Computed values

| Crystal | Symmetry | Case | Theory | Remark | Defect formation energy [eV] |
|---|---|---|---|---|---|
| ScY3Mg2 | P4/mmm, no. 123 | neutral Sc on the Mg site (Sc_Mg), vs. pure elements, 54 atoms/cell | WC | doubtful: it includes the strain energy of another functional's geometry | 0.35 |
| SnRhU | P-62m, no. 189 | neutral Sn vacancy (V_Sn), vs. pure elements, 27 atoms/cell | SevenNet-l3i5 (machine-learned potential) | - | 1.67 |
| AlIn2N3 | P63mc, no. 186 | neutral Al on the In site (Al_In) (site 1 of 2), vs. pure elements, 48 atoms/cell | HSE06 | doubtful: it includes the strain energy of another functional's geometry | -3.06 |
| Al6Zn2Fe | P-62m, no. 189 | neutral Zn on the Al site (Zn_Al) (13-fold site), vs. pure elements, 27 atoms/cell | BEEF-vdW | - | 0.23 |
| Ga7PAs5Sb | Cm, no. 8 | neutral As vacancy (V_As) (site 2 of 5), vs. pure elements, 42 atoms/cell | r2SCAN | doubtful | 3.78 |
| TiHfO4 | P21, no. 4 | neutral O vacancy (V_O) (site 4 of 4), vs. pure elements, 24 atoms/cell | r2SCAN | - | 5.59 |
| LaYAuZn | F-43m | neutral La-on-Au antisite, 32-atom cell, from the pure elements | HSE06 | doubtful: it includes the strain energy of another functional's geometry | 2.67 |
| Bi2Sb2S3 | R-3m, no. 166 | neutral S on the Sb site (S_Sb), vs. pure elements, 28 atoms/cell | r²SCAN+D4 | - | 0.12 |
| AlMo6Ti | C2/m, no. 12 | neutral C interstitial (C_i), vs. pure elements, 24 atoms/cell | r2SCAN | - | 0.32 |
| Au7In6Sb2 | P-3m1 | neutral In vacancy (site 3 of 3), 45-atom cell, from the pure elements | MACE-MPA-0 (machine-learned potential) | - | 0.75 |
| Zr3HfN2 | P-3m1, no. 164 | neutral N vacancy (V_N) (next to 6 Zr), vs. pure elements, 36 atoms/cell | PET-OMAD-S (machine-learned potential) | - | 4.41 |
| NbZr6C7 | R-3m, no. 166 | neutral Zr vacancy (V_Zr) (site 2 of 3), vs. pure elements, 42 atoms/cell | r2SCAN | doubtful: the cell's symmetry or starting geometry may have kept it from a lower structure | 8.31 |
| In4N2PAs | P3m1 | neutral N vacancy (site 2 of 2), 32-atom cell, from the pure elements | LDA | - | 0.90 |
| Ti3Co5B2 | P4/mbm | neutral C interstitial, 40-atom cell, from the pure elements | PET-OMat-S (machine-learned potential) | - | 0.97 |
| SrAg2GaSn | I4mm | neutral Ga-on-Ag antisite, 25-atom cell, from the pure elements | r²SCAN+SOC | doubtful: it includes the strain energy of another functional's geometry | -0.35 |
| Ga3Rh4Sc | Pmmm, no. 47 | neutral Rh vacancy (V_Rh) (next to 6 Ga, 6 Rh and 2 Sc), vs. pure elements, 32 atoms/cell | r2SCAN | - | 1.78 |
| Co4MoTi5 | P4/mmm, no. 123 | neutral Ti vacancy (V_Ti) (site 2 of 3), vs. pure elements, 40 atoms/cell | BEEF-vdW | - | 2.53 |
| Sn5S6Se4 | P3m1, no. 156 | neutral Sn vacancy (V_Sn) (site 2 of 5), vs. pure elements, 45 atoms/cell | r²SCAN+D3(BJ) | - | 3.20 |
| BaIn4Sb2 | C2/m | neutral Sb interstitial, 28-atom cell, from the pure elements | BEEF-vdW | doubtful: it includes the strain energy of another functional's geometry | 1.34 |
| HfV8W3 | P3m1 | neutral Hf-on-V antisite (site 1 of 4), 36-atom cell, from the pure elements | mBEEF | doubtful: it includes the strain energy of another functional's geometry | 1.02 |
| PdBaN | P42/mmc, no. 131 | neutral H interstitial (H_i), vs. pure elements, 24 atoms/cell | r2SCAN | - | 0.30 |
| MgB2S4 | I4/m, no. 87 | neutral S vacancy (V_S), vs. pure elements, 56 atoms/cell | SG4 | doubtful: it includes the strain energy of another functional's geometry | 3.52 |
| SnAgY2 | P4/mmm, no. 123 | neutral Y vacancy (V_Y), vs. pure elements, 32 atoms/cell | HSE06 | doubtful: it includes the strain energy of another functional's geometry | 1.56 |
| Al4NPAs2 | Pmm2, no. 25 | neutral Al interstitial (Al_i), vs. pure elements, 32 atoms/cell | LDA | doubtful: it includes the strain energy of another functional's geometry | 1.35 |
| SnTiHf2S8 | P3m1, no. 156 | neutral S vacancy (V_S) (site 8 of 8), vs. pure elements, 36 atoms/cell | r²SCAN+D3(BJ) | - | 4.51 |
| PtRuNb14 | Cmmm, no. 65 | neutral Pt on the Nb site (Pt_Nb) (site 2 of 6), vs. pure elements, 32 atoms/cell | PBEsol | - | -1.57 |
| Sn2Si5C | Pm, no. 6 | neutral Sn on the Si site (Sn_Si) (site 4 of 5), vs. pure elements, 32 atoms/cell | PET-OMat-S (machine-learned potential) | - | -0.69 |
| La3Sb2S | P-3m1 | neutral S-on-Sb antisite, 24-atom cell, from the pure elements | MS-PBEl | doubtful: it includes the strain energy of another functional's geometry | -1.44 |
| In7AsSb6 | I-4m2, no. 119 | neutral As on the In site (As_In) (site 2 of 4), vs. pure elements, 28 atoms/cell | r2SCAN | - | 1.70 |
| Al3Zr2Hf2 | Cmmm, no. 65 | neutral Hf on the Al site (Hf_Al) (site 1 of 2), vs. pure elements, 28 atoms/cell | PET-MAD-S 1.6 (machine-learned potential) | - | 1.82 |
| BiInMg14 | P-6m2, no. 187 | neutral Mg vacancy (V_Mg) (next to 2 In and 10 Mg), vs. pure elements, 48 atoms/cell | PET-MAD-S 1.6 (machine-learned potential) | - | 0.79 |
| Y3N2 | R-3m | neutral C interstitial, 35-atom cell, N-rich | r²SCAN+SOC | - | -1.01 |